When RbSrBiO3 (P3, No. 143) is calculated with r2SCAN, the volume is 21.0 Å³ per atom.
When Si3H2S (P21/m, No. 11) is calculated with HSE06+D3, the calculated least direct gap is 1.80 eV and the density is 1.83 g/cm³.